Bi2SeTe2, sheet, two layers, turned 180°, Te over Te by revPBE+D3(BJ) → calculated band gap 0.7 eV
indium(II) sulfide (InS), two-dimensional structure by PBE0@PBE → calculated band gap 3.4 eV
monoclinic intermetallic Co$_{4}$AgAuZn$_{2}$ (No. 10), (1+1) SL by DFT (LDA) → calculated band gap 0.0 eV
trigonal WMoSe$_{2}$TeS (No. 156), (2+2) SL by HSE06@PBE → calculated band gap 0.7 eV